First-principles data

Calculations on monoclinic SnSb2Se3S (P21/m) with r2SCAN+rVV10 yield a heat of formation of -0.3 eV per atom.
Calculations on orthorhombic BiCoMn2O6 (Pmc21) with r2SCAN+U+rVV10 yield a heat of formation of -1.7 eV per atom.
With r2SCAN+rVV10, we obtain for YBiCoS5 (Cmme) a heat of formation of -0.8 eV per atom.
With r2SCAN+rVV10, we obtain for monoclinic Ag2ZnCoS3 (Cc) a heat of formation of -0.3 eV per atom.
Calculations on monoclinic U3N5 (P21/c) with DFT-r2SCAN yield a heat of formation of -1.6 eV per atom.
Calculations on orthorhombic K2Ba3Nb2Re2O13 (Cmcm) with DFT-r2SCAN yield a heat of formation of -2.6 eV per atom.
With DFT-r2SCAN, we obtain for orthorhombic HfMoRu (Cmmm) a heat of formation of -0.6 eV per atom.
With DFT-r2SCAN, we obtain for trigonal RuB3 (P-3) (no spin) a heat of formation of -0.1 eV per atom.